With r2SCANh, we obtain for a neutral O monovacancy in orthorhombic holmium orthochromite (remark: 4f moments left out) a change in total cell magnetization due to one vacancy of 0.00 μ_B.
Calculations on Bi5CuS8 in C2 with DFT-r2SCAN yield an E$_f$ of -0.40 eV/atom.
Calculations on lead diformate in No. 19 with r2SCAN+rVV10 yield a ρ$_{calc}$ of 4.81 g/cm³, an energy above the convex hull of competing phases of 133 meV per atom and a cohesion energy of 4.92 eV/atom.
Calculations on Zn16O15N in Cm with B3LYP (remark: the magnetic order is undecided) yield a max. atomic moment of 0.53 μ_B, a saturation magnetization of 0.00 T and an energy of the lowest non-ferromagnetic order relative to the ferromagnetic state of -1 meV per magnetic atom.
Calculations on CsLiCl2 in P4/nmm with DFT-r2SCAN yield an E$_f$ of -2.17 eV/atom.
With DFT-r2SCAN, we obtain for Ga$_2$GeO$_5$ in No. 2 an E$_f$ of -1.97 eV/atom.
Calculations on C36 TaCo$_2$ with DFT-r2SCAN (remark: the magnetic order is undecided) yield a max. atomic moment of 1.63 μ_B, a saturation magnetization of 0.98 T, an abs((N_↑ − N_↓)/(N_↑ + N_↓)) at E$_F$ of 19 % and an energy of the lowest non-ferromagnetic order relative to the ferromagnetic state of 3 meV per magnetic atom.
With DFT-r2SCAN, we obtain for Ni2Ge in Pnma a ρ$_{calc}$ of 9.10 g/cm³, an energy above the convex hull of competing phases of 3 meV per atom, a cohesion energy of 4.65 eV/atom and a N(E$_F$) of 0.51 per eV per atom.